crystal; system; functional; remark; result
AlH2(Me-amd) adsorbed on Al-terminated RuAl(100); Me-amd: N,N'-dimethylacetamidinate; optB88-vdW//rev-vdW-DF2; the same calculation in rev-vdW-DF2 missed its lab check on binding energies; harmonic free energy of adsorption at 10 Pa (400 °C) -0.29 eV
Hacac adsorbed on Al/Cu-terminated η2-CuAl(001) (axes b < c < a); Hacac: acetylacetone (enol); rev-vdW-DF2; this method missed its lab check on binding energies; "harmonic free energy of adsorption at 10 Pa (200 °C) -0.88 eV; harmonic free energy of adsorption at 10 Pa (300 °C) -0.57 eV; harmonic free energy of adsorption at 10 Pa (400 °C) -0.26 eV"
AlH2(Me-amd) adsorbed on Al-terminated NiAl(100); Me-amd: N,N'-dimethylacetamidinate; r2SCAN+rVV10//rev-vdW-DF2; the same calculation in rev-vdW-DF2 missed its lab check on binding energies; "harmonic free energy of adsorption at 10 Pa (200 °C) -2.34 eV; harmonic free energy of adsorption at 10 Pa (300 °C) -1.99 eV; harmonic free energy of adsorption at 10 Pa (400 °C) -1.64 eV"
adsorbed SiBr3N(CH3)2 on the Mo–Si-terminated t-MoSi2(110) surface (t = tetragonal); -; optB88-vdW//rev-vdW-DF2; "the same calculation in rev-vdW-DF2 missed its lab check on binding energies; an adsorbate has partly split"; "harmonic free energy of adsorption at 10 Pa (200 °C) -0.97 eV; harmonic free energy of adsorption at 10 Pa (300 °C) -0.70 eV; harmonic free energy of adsorption at 10 Pa (400 °C) -0.43 eV"
Al(C2H5)2I on Al-terminated θ-CuAl2(001); -; rev-vdW-DF2; this method missed its lab check on binding energies; "harmonic free energy of adsorption at 10 Pa (200 °C) -0.23 eV; harmonic free energy of adsorption at 10 Pa (300 °C) 0.04 eV; harmonic free energy of adsorption at 10 Pa (400 °C) 0.31 eV"
Cl atom adsorbed on the Al-terminated Ni2Al3(10-11) surface; -; rev-vdW-DF2; this method missed its lab check on binding energies; "harmonic free energy of adsorption at 10 Pa (200 °C) -3.37 eV; harmonic free energy of adsorption at 10 Pa (300 °C) -3.17 eV; harmonic free energy of adsorption at 10 Pa (400 °C) -2.97 eV"